Q: What does r2SCAN+rVV10 give for C7H4N2F2 (P-1)?
A: The first-order pressure coefficient of the electronic gap is -102 meV/GPa, the computed bandgap volume deformation potential αV is 1.29 eV, the computed dE_g^dir/d ln V is 1.33 eV and the inverse volume compressibility is 12.6 GPa.

Task: estimate the r²SCAN result for Zr5Pb3Si (P63/mcm) (remark: metallic, and in good metals electrons carry most of the heat).
Answer: Wiedemann–Franz estimate of κe at room temperature 12 W/m-K, K/G 1.53, longitudinal speed of sound 4.69 km/s, shear-wave speed cs 2.78 km/s, average elastic wave velocity vm 3.07 km/s, TD 327 K and minimum lattice thermal conductivity 0.73 W/m-K